Calculated properties

| crystal | case | theory | remark | ionisation constant pKa at 25 °C |
|---|---|---|---|---|
| acid dissociation [Mg(C6H4O2)(H2O)4] ⇌ [Mg(C6H4O2)(OH)(H2O)2]⁻ + H2O + H⁺ in aqueous solution | ligand, in any protonation state: catecholate | LC-ωPBE-D3(BJ)/SMD//B3LYP-D4 with no outer waters and a literature proton hydration energy | the same calculation in ωB97M-V/SMD missed its lab check; the method's mean absolute error on like measurements is 4.1 log units | 15.5 |
| the aqueous equilibrium [La(C2HO4)(H2O)7]²⁺ ⇌ [La(C2O4)(H2O)6]⁺ + H2O + H⁺ | ligand, in any protonation state: oxalate | r²SCAN-D4/SMD//B3LYP-D4 with 12 explicit outer waters | the same calculation in ωB97M-V/SMD missed its lab check; the method's mean absolute error on like measurements is 2.6 log units | -1.4 |
| dissociation step [Sr(C2HO4)(H2O)6]⁺ = [Sr(C2O4)(H2O)6] + H⁺ (aqueous) | ligand, in any protonation state: oxalate | PBE0-D3(BJ)/SMD//B3LYP-D4 with 12 explicit outer waters | the same calculation in ωB97M-V/SMD missed its lab check; the method's mean absolute error on like measurements is 2.2 log units | 1.3 |
| equilibrium [Ni(C10H13N2O8)]⁻(aq) + H2O ⇌ [Ni(C10H12N2O8)(H2O)]²⁻(aq) + H⁺(aq) | ligand, in any protonation state: ethylenediaminetetraacetate | ωB97M-V/C-PCM//B3LYP-D4 with no outer waters and a literature proton hydration energy | the same calculation in ωB97M-V/SMD missed its lab check; a species may have a lower form | 4.3 |